At the r²SCAN with half a core hole level, an O atom (neighbours Ga at 1.83 Å (which has 4 O), Ga at 1.83 Å (4 O), Zn at 2.03 Å (4 O)) in amorphous InGaZnO4 of low density (5.24 g/cm³) (defect-free, quenched sample 4, 1 eV broadening, energy scale calibrated to ZnO's measured peak) (remark: such values missed their lab check; a learned potential made the glass) shows an O K-edge absorption onset at a cross section of 0.25 Mb of 532.37 eV, a centre of gravity of the oxygen K-edge X-ray absorption spectrum over 528–548 eV of 539.27 eV, an oxygen K-edge absorption peak energy (1st of 2 peaks) of 536.7 eV and an O K-edge absorption peak energy (2nd of 2 peaks) of 538.4 eV.